Calculated properties

We ran MACE-MPA-0+D3(BJ) (machine-learned potential) on ScSeCl [P63mc] and found that its highest zone-centre vibration of the computed cell is 321.4 cm⁻¹.
We ran DFT-r2SCAN on AgAuCdGeTe4 [I-4] and found that its highest zone-centre vibration of the computed cell is 206.1 cm⁻¹ and its energy of mixing from Ag2CdGeTe4 and Au2CdGeTe4 in the I-4 structure is -0.392 meV/atom.
When BaSrZr2O6 [P-6m2] is calculated with MACE-MPA-0 (machine-learned potential), the highest zone-centre vibration of the computed cell is 817.5 cm⁻¹.
We ran DFT-PBEsol on Au2CdSiS4 [I-42m] and found that its highest zone-centre vibration of the computed cell is 471.9 cm⁻¹.
We ran DFT-r2SCAN on wurtzite beryllium selenide and found that its highest zone-centre vibration of the computed cell is 563.2 cm⁻¹.
We ran PET-MAD-S 1.6 (machine-learned potential) on CaPd2GeAs [Fmm2] and found that its highest zone-centre vibration of the computed cell is 224.1 cm⁻¹.
We ran DFT-r2SCAN on Na2HOCl [P21/m] and found that its highest zone-centre vibration of the computed cell is 3779 cm⁻¹.
When HgCd3O4 [Pmmm] (lattice parameters set to MnCd3O4 values) is calculated with DFT-r2SCAN, the highest zone-centre vibration of the computed cell is 472.5 cm⁻¹.
When KAgNaIrH6 [F-43m] is calculated with r²SCAN+D3(BJ), the highest zone-centre vibration of the computed cell is 2210 cm⁻¹.
We ran rVV10 on Zr3SeS2H3Cl3 [Cm] and found that its highest zone-centre vibration of the computed cell is 1311 cm⁻¹ and its energy of mixing from ZrSHCl and ZrSeHCl in the R3m structure is 0.498 meV/atom.
We ran SG4 on GaBiTeSe [Cm] and found that its highest zone-centre vibration of the computed cell is 134.5 cm⁻¹.
When In3GaBi4S4 [P1] is calculated with rVV10, the highest zone-centre vibration of the computed cell is 256.5 cm⁻¹ and the energy of mixing from InBiS and GaBiS in the C2/m structure is 0.921 meV/atom.
We ran rVV10 on aluminum monotelluride [C2/m] and found that its highest zone-centre vibration of the computed cell is 419.7 cm⁻¹.
We ran DFT-r2SCAN on AgAlGeSeS3 [P1] and found that its highest zone-centre vibration of the computed cell is 440.9 cm⁻¹ and its energy of mixing from AgAlGeSe4 and AgAlGeS4 in the I-4 structure is 2.913 meV/atom.
We ran DFT-HSE06 on PdPt3Ag2S6 [C2/m] and found that its highest zone-centre vibration of the computed cell is 367.4 cm⁻¹ and its energy of mixing from Pd2AgS3 and Pt2AgS3 in the P-3m1 structure is -8.899 meV/atom.
We ran MACE-MPA-0+D3(BJ) (machine-learned potential) on CdHgS2 [I-42d] and found that its highest zone-centre vibration of the computed cell is 271.8 cm⁻¹.